Compound; Symmetry; Case; Functional; Remark; max. long-lived d moment (PM state) [Bohr magnetons]; Largest instantaneous d-shell magnetic moment [Bohr magnetons]
V2FePt6; P-62m, hexagonal; -; PBEsol+DMFT; not the ground state; 2.218; 2.616
SrCrNiP2; I-4m2, tetragonal; Co dopant on a Cr site, 1 out of 5; PBEsol+DMFT; -; 0.531; 2.061